Calculations on the SrGa₂Se₄ (011) surface (Cccm) with r²SCAN+rVV10 yield an E_surf of 0.37 J m⁻². Calculations on Mg2Cd3Se5 (I-4m2) with r²SCAN+rVV10 yield a V/N of 27.4 Å³/atom. With r²SCAN+rVV10, we obtain for the Ta₃Ir₄Al₂Sb₃ (102) surface (Fmm2) (remark: may be polar) an E_surf of 2.28 J m⁻². Calculations on the AcRhSi₃ (112) surface (I4mm) with r²SCAN yield an E_surf of 1.18 J m⁻². With r²SCAN, we obtain for the (111) surface of PbIn16Se7S16 (Cmm2) an E_surf of 0.33 J m⁻². With r²SCAN, we obtain for Ca3Y3ScMg22 (R3m) a magnetic moment of 0.00 μ_B/atom. With r²SCAN, we obtain for Ag₂₃SnTcSb₇O₃₂ (C2) a largest atom-resolved magnetic moment of 1.67 μ_B, a saturation magnetic polarisation J_s of 0.00 T and an E(lowest non-FM order) − E(FM) of -8 meV per magnetic atom. With r²SCAN, we obtain for TaO(AsO₄) (P4₁2₁2) a V/N of 15.6 Å³/atom. Calculations on La₃Al (I4/mmm) with PBEsol yield a bulk modulus B_0 of 43 GPa. With r²SCAN, we obtain for VRh4Cd4Zn (Cmmm) a V/N of 16.1 Å³/atom. With r²SCAN, we obtain for the Pt₆Cu₂Be (0001) surface (P-31m) an E_surf of 1.02 J m⁻². Calculations on LiCu₃ (Pm-3m) with r²SCAN yield an elastic shear modulus of 40 GPa and a Young's modulus E of 107 GPa.